DFT results

Compound  Space group  Functional  Result
PbIn₂NpBr₈  P2/m  r²SCAN+rVV10  sizes of spin moments (with spin-orbit coupling, Np) 2.87 μB
(H₃O)₂KAlF₆  Pa3̄  HSE  calculated least direct gap 9.37 eV; calculated band gap with spin-orbit coupling 9.33 eV
BeIn₂Se₄  I4̄2m  r²SCAN+rVV10  hole mass (in the ab plane) 0.90 m_e; hole mass (along c) 0.74 m_e
Cu₃Sn₄O₁₂  Im3̄  r²SCAN  states at Fermi level with spin-orbit coupling 0.60 per eV per atom